{"formula": "Σ5 (210) coincidence site lattice (CSL) boundary in Ir", "xc": "r²SCAN (our DFT code, on a learned potential's structure)", "specific resistance [fΩ m²]": 0.4481}
{"formula": "a (10-12) grain boundary in Ru, second form, with S in hole 2", "xc": "LDA (SIESTA, on a learned potential's structure, single-ζ)", "specific resistance [fΩ m²]": 0.5514}
{"formula": "a (11-23) grain boundary in Ru", "xc": "LDA (SIESTA, unrelaxed, basis: double-ζ polarised)", "specific resistance [fΩ m²]": 0.6329}
{"formula": "Σ3(111) GB in Cu with O segregated to the large-volume substitutional site in a 2-fold supercell", "xc": "LDA (SIESTA, on a learned potential's structure, single-ζ)", "specific resistance [fΩ m²]": 1.153}